DFT results

We ran r²SCAN on H(i) diffusion in Zr (P63/mmc) (remark: this method missed its lab check on activation energies) and found that its migration barrier for diffusion in three dimensions (without zero-point energy) is 0.47 eV and its migration barrier for diffusion in three dimensions (with zero-point energy) is 0.45 eV.
We ran RPBE on rescaled r²SCAN geometries on B(i) diffusion in Al (Fm-3m) (remark: the same calculation in r2SCAN missed its lab check on diffusivities) and found that its migration barrier for diffusion in three dimensions (without zero-point energy) is 0.83 eV and its migration barrier for diffusion in three dimensions (with zero-point energy from r2SCAN) is 0.80 eV.
When O migration by the interstitial mechanism in Ni (Fm-3m) (ferromagnetic) is calculated with RPBE (remark: this method missed its lab check on diffusivities), the migration barrier for diffusion in three dimensions (without zero-point energy) is 0.61 eV and the migration barrier for diffusion in three dimensions (with zero-point energy) is 0.61 eV.
We ran r²SCAN+rVV10 on rescaled r²SCAN geometries on F(i) diffusion in RhAl intermetallic (Pm-3m) (remark: not checked against measurements) and found that its migration barrier for diffusion in three dimensions (without zero-point energy) is 0.62 eV and its migration barrier for diffusion in three dimensions (with zero-point energy from r2SCAN) is 0.61 eV.
When N migration by the interstitial mechanism in IrAl (Pm-3m) is calculated with r²SCAN (remark: not checked against measurements; the real crystal is probably full of vacancies, unlike this ideal one), the migration barrier for diffusion in three dimensions (without zero-point energy) is 0.55 eV and the migration barrier for diffusion in three dimensions (with zero-point energy) is 0.54 eV.
We ran r²SCAN+rVV10 on rescaled r²SCAN geometries on H(i) diffusion in TiSi2 (titanium silicide) (Fddd) (remark: not checked against measurements) and found that its migration barrier for diffusion in three dimensions (without zero-point energy) is 0.47 eV and its migration barrier for diffusion in three dimensions (with zero-point energy from r2SCAN) is 0.44 eV.
We ran PBEsol on rescaled r²SCAN geometries on B(i) diffusion in TiAl3 intermetallic (I4/mmm) (remark: not checked against measurements) and found that its migration barrier for diffusion in three dimensions (without zero-point energy) is 1.91 eV and its migration barrier for diffusion in three dimensions (with zero-point energy from r2SCAN) is 1.86 eV.
We ran PBEsol on rescaled r²SCAN geometries on F migration by the interstitial mechanism in Ru (P63/mmc) (remark: not checked against measurements; reaching this path from the most stable site may cost more) and found that its migration barrier for diffusion in three dimensions (without zero-point energy) is 0.89 eV and its migration barrier for diffusion in three dimensions (with zero-point energy from r2SCAN) is 0.87 eV.
We ran r²SCAN+rVV10 on rescaled r²SCAN geometries on O(i) diffusion in TiAl intermetallic (P4/mmm) (remark: not checked against measurements; run without spin, though r2SCAN would give the crystal moments; a lower path may have been missed; reaching this path from the most stable site may cost more) and found that its migration barrier for diffusion in three dimensions (without zero-point energy) is 1.37 eV and its migration barrier for diffusion in three dimensions (with zero-point energy from r2SCAN) is 1.36 eV.
We ran PBEsol on rescaled r²SCAN geometries on H(i) diffusion in Rh (Fm-3m) (remark: the same calculation in r2SCAN missed its lab check on activation energies) and found that its migration barrier for diffusion in three dimensions (without zero-point energy) is 0.49 eV and its migration barrier for diffusion in three dimensions (with zero-point energy from r2SCAN) is 0.56 eV.
We ran r²SCAN+rVV10 on rescaled r²SCAN geometries on He migration by the interstitial mechanism in TiN (Fm-3m) (remark: not checked against measurements) and found that its migration barrier for diffusion in three dimensions (without zero-point energy) is 0.84 eV and its migration barrier for diffusion in three dimensions (with zero-point energy from r2SCAN) is 0.81 eV.
When H migration by the interstitial mechanism in WN (Pm-3m) is calculated with r²SCAN (remark: not checked against measurements), the migration barrier for diffusion in three dimensions (without zero-point energy) is 1.84 eV and the migration barrier for diffusion in three dimensions (with zero-point energy) is 1.79 eV.
When He migration by the interstitial mechanism in Al3Sc (Pm-3m) is calculated with PBEsol on rescaled r²SCAN geometries (remark: not checked against measurements), the migration barrier for diffusion in three dimensions (without zero-point energy) is 1.02 eV and the migration barrier for diffusion in three dimensions (with zero-point energy from r2SCAN) is 0.97 eV.